DFT results

| Formula | Symmetry | System | Method | Remark | Result | lab value |
|---|---|---|---|---|---|---|
| ordered Ta1.5Nb1.5Ge | No. 155 | - | PET-OMAD-S (machine-learned potential) | - | shear modulus (Hill average) 71.08 GPa; Young's modulus (Hill average) 187.2 GPa; elastic constant C11 260.2 GPa; elastic constant C12 119.1 GPa; elastic constant C13 131.6 GPa; elastic constant C33 247.6 GPa | - |
| LiLaGeP2 | No. 47 | - | PET-OMat-S (machine-learned potential) | - | shear modulus (Hill average) 28.15 GPa; Young's modulus (Hill average) 73.37 GPa; Poisson's ratio (Hill average) 0.303; longitudinal speed of sound in a polycrystal 4.561 km/s; transverse speed of sound in a polycrystal 2.423 km/s; elastic Debye temperature 299.9 K | - |
| HfZrMoN3 | Imm2 | - | MACE-MPA-0 (machine-learned potential) | - | shear modulus (Hill average) 85.34 GPa; Young's modulus (Hill average) 228.8 GPa; Poisson's ratio (Hill average) 0.340; longitudinal speed of sound in a polycrystal 6.131 km/s; transverse speed of sound in a polycrystal 3.016 km/s; elastic Debye temperature 440.1 K | - |
| cubic cadmium sulfide | No. 216 | - | optB88-vdW | - | shear modulus (Hill average) 15.33 GPa; Young's modulus (Hill average) 42.10 GPa; elastic constant C11 66.35 GPa; elastic constant C12 49.98 GPa; elastic constant C44 23.29 GPa | CdS (P63mc): Young's modulus = 45 GPa; CdS (hexagonal, P63mc): shear modulus = 15 GPa (polycrystal, 293 K) |
| Y2MnCoO6 | No. 187 | - | MACE-MPA-0 (machine-learned potential) | not the ground state | shear modulus (Hill average) 50.62 GPa; Young's modulus (Hill average) 136.0 GPa; elastic constant C11 181.6 GPa; elastic constant C12 114.7 GPa; elastic constant C13 127.1 GPa; elastic constant C33 213.1 GPa | - |
| marcasite-type FeSe2 | Pnnm | - | PBE | - | shear modulus (Hill average) 92.51 GPa; Young's modulus (Hill average) 220.9 GPa | - |
| CaHfPd7Hg3 | No. 6 | - | MACE-MPA-0 (machine-learned potential) | - | shear modulus (Hill average) 26.02 GPa; Young's modulus (Hill average) 68.76 GPa | - |
| ordered RuGe0.25Si0.75 | No. 146 | - | PBEsol | - | shear modulus (Hill average) 104.8 GPa; Young's modulus (Hill average) 271.7 GPa; elastic constant C11 380.6 GPa; elastic constant C12 154.3 GPa; elastic constant C13 131.4 GPa | - |
| Sn2GePb | No. 6 | - | PET-OMAD-S (machine-learned potential) | - | shear modulus (Hill average) 15.72 GPa; Young's modulus (Hill average) 41.69 GPa; Poisson's ratio (Hill average) 0.326; longitudinal speed of sound in a polycrystal 3.064 km/s; transverse speed of sound in a polycrystal 1.558 km/s; elastic Debye temperature 161.8 K | - |
| HfSiN2O | No. 9 | - | SevenNet-0+D3(BJ) (machine-learned potential) | - | shear modulus (Hill average) 45.71 GPa; Young's modulus (Hill average) 122.8 GPa; Poisson's ratio (Hill average) 0.343; longitudinal speed of sound in a polycrystal 5.894 km/s; transverse speed of sound in a polycrystal 2.884 km/s; elastic Debye temperature 389.8 K | - |
| CdZn5O6 | P3m1 | on the lattice of MgZn5O6 | PBEsol | - | shear modulus (Hill average) 19.22 GPa; Young's modulus (Hill average) 55.55 GPa; elastic constant C11 206.4 GPa; elastic constant C12 152.1 GPa; elastic constant C13 143.9 GPa | - |
| Cu2AuAg | Pmm2 | - | SevenNet-0 (machine-learned potential) | - | shear modulus (Hill average) 25.51 GPa; Young's modulus (Hill average) 71.33 GPa; Poisson's ratio (Hill average) 0.398; longitudinal speed of sound in a polycrystal 3.582 km/s; transverse speed of sound in a polycrystal 1.473 km/s; elastic Debye temperature 200.1 K | - |
| PdNi3 | No. 166 | - | MACE-MPA-0 (machine-learned potential) | - | shear modulus (Hill average) 86.30 GPa; Young's modulus (Hill average) 226.5 GPa; elastic constant C11 335.0 GPa; elastic constant C12 148.7 GPa; elastic constant C13 121.9 GPa; elastic constant C33 352.2 GPa | - |
| luzonite Al0.25Ga0.75As | No. 215 | - | GFN1-xTB (tight binding) | - | shear modulus (Hill average) 24.86 GPa; Young's modulus (Hill average) 63.66 GPa; elastic constant C11 74.91 GPa; elastic constant C12 35.08 GPa; elastic constant C44 28.83 GPa; Poisson's ratio (Hill average) 0.281 | - |
| LiAlCr4S8 | No. 216 | - | MACE-MPA-0 (machine-learned potential) | - | shear modulus (Hill average) 33.27 GPa; Young's modulus (Hill average) 88.01 GPa; elastic constant C11 113.6 GPa; elastic constant C12 67.14 GPa; elastic constant C44 42.31 GPa; Poisson's ratio (Hill average) 0.323 | - |
| ordered Cd0.5Zn0.5Sc2O4 | No. 216 | - | SevenNet-l3i5 (machine-learned potential) | - | shear modulus (Hill average) 56.78 GPa; Young's modulus (Hill average) 150.0 GPa; elastic constant C11 193.7 GPa; elastic constant C12 112.1 GPa; elastic constant C44 70.82 GPa; Poisson's ratio (Hill average) 0.321 | - |
| TaVC2 | No. 123 | - | PET-OMat-S (machine-learned potential) | - | shear modulus (Hill average) 190.3 GPa; Young's modulus (Hill average) 471.1 GPa; elastic constant C11 551.2 GPa; elastic constant C12 208.9 GPa; elastic constant C13 136.1 GPa; elastic constant C33 630.5 GPa | - |
| Sr2ZrTiO6 | Amm2 | started as Amm2 | MACE-MPA-0 (machine-learned potential) | - | shear modulus (Hill average) 46.56 GPa; Young's modulus (Hill average) 124.0 GPa; Poisson's ratio (Hill average) 0.332; longitudinal speed of sound in a polycrystal 6.123 km/s; transverse speed of sound in a polycrystal 3.072 km/s; elastic Debye temperature 427.6 K | - |
| Ni | Fm-3m | - | EAM (force field) | - | shear modulus (Hill average) 85.47 GPa; Young's modulus (Hill average) 221.3 GPa; elastic constant C11 244.4 GPa; elastic constant C12 147.2 GPa; elastic constant C44 124.7 GPa | shear modulus = 78 GPa (approximate value), Young's modulus = 207 GPa (fcc, average), C11 = 248.1 GPa (fcc, 298 K), C12 = 150 GPa (fcc, single crystal, 300 K), C44 = 124.2 GPa (fcc) |
| cubic perovskite strontium stannate | - | - | PBE | - | shear modulus (Hill average) 87.72 GPa; Young's modulus (Hill average) 218.2 GPa; elastic constant C11 275.4 GPa; elastic constant C12 75.20 GPa; elastic constant C44 80.34 GPa | - |
| Y2PICl2 | No. 47 | - | PET-MAD-S 1.6 (machine-learned potential) | - | shear modulus (Hill average) 29.47 GPa; Young's modulus (Hill average) 74.54 GPa | - |
| ScIn4AlN6 | No. 8 | - | PET-MAD-S 1.6 (machine-learned potential) | - | shear modulus (Hill average) 61.33 GPa; Young's modulus (Hill average) 161.2 GPa | - |
| Li2La2SnSi2 | No. 36 | - | PET-OMat-S (machine-learned potential) | - | shear modulus (Hill average) 36.62 GPa; Young's modulus (Hill average) 89.98 GPa; Poisson's ratio (Hill average) 0.229; longitudinal speed of sound in a polycrystal 4.637 km/s; transverse speed of sound in a polycrystal 2.751 km/s; elastic Debye temperature 319.5 K | - |
| BaPbRu2O6 | No. 123 | - | MACE-MPA-0 (machine-learned potential) | - | shear modulus (Hill average) 55.67 GPa; Young's modulus (Hill average) 150.0 GPa; elastic constant C11 210.9 GPa; elastic constant C12 134.3 GPa; elastic constant C13 139.0 GPa; elastic constant C33 232.2 GPa | - |
| Mg2TiSiO6 | R3 | - | rigid-ion Morse (force field) | - | shear modulus (Hill average) 79.05 GPa; Young's modulus (Hill average) 206.4 GPa; elastic constant C11 347.4 GPa; elastic constant C12 148.1 GPa; elastic constant C13 80.38 GPa; elastic constant C33 299.1 GPa | - |
| WSn3Te8 | No. 187 | on the lattice of WMo3Te8 | rVV10 | doubtful: differences from other cells or methods may come from unequal k-meshes, smearings or other settings | shear modulus (Hill average) 10.62 GPa; Young's modulus (Hill average) 30.27 GPa; elastic constant C11 72.92 GPa; elastic constant C12 62.35 GPa; elastic constant C13 59.63 GPa; elastic constant C33 112.5 GPa | - |
| OsAs2 | No. 58 | on the lattice of FeAs2 | PBE | - | shear modulus (Hill average) 149.4 GPa; Young's modulus (Hill average) 383.1 GPa; Poisson's ratio (Hill average) 0.282; longitudinal speed of sound in a polycrystal 6.325 km/s; transverse speed of sound in a polycrystal 3.482 km/s | - |
| CuAu-ordered InGaSb2 | P-4m2 | - | LDA | - | shear modulus (Hill average) 25.67 GPa; Young's modulus (Hill average) 65.77 GPa; elastic constant C11 87.64 GPa; elastic constant C12 23.37 GPa; elastic constant C13 38.32 GPa; elastic constant C33 75.16 GPa | - |
| ordered In0.75Ga0.25P | No. 215 | - | PBE | - | shear modulus (Hill average) 34.89 GPa; Young's modulus (Hill average) 88.36 GPa; elastic constant C11 94.30 GPa; elastic constant C12 47.41 GPa; elastic constant C44 45.54 GPa | - |
| Cs2AuPBr6 | No. 123 | - | PET-OMAD-S (machine-learned potential) | - | shear modulus (Hill average) 13.06 GPa; Young's modulus (Hill average) 33.81 GPa; elastic constant C11 68.67 GPa; elastic constant C12 22.37 GPa; elastic constant C13 14.51 GPa; elastic constant C33 30.09 GPa | - |
| HgZn2STe2 | No. 156 | - | Stillinger-Weber (force field) | - | shear modulus (Hill average) 22.73 GPa; Young's modulus (Hill average) 61.39 GPa; elastic constant C11 104.6 GPa; elastic constant C12 56.82 GPa; elastic constant C13 48.54 GPa; elastic constant C33 100.3 GPa | - |
| Sn5Si7 | No. 8 | - | PET-MAD-S 1.6 (machine-learned potential) | - | shear modulus (Hill average) 35.27 GPa; Young's modulus (Hill average) 88.94 GPa; Poisson's ratio (Hill average) 0.261; Vickers hardness (empirical estimate) 5.326 GPa; longitudinal speed of sound in a polycrystal 5.077 km/s; transverse speed of sound in a polycrystal 2.887 km/s | - |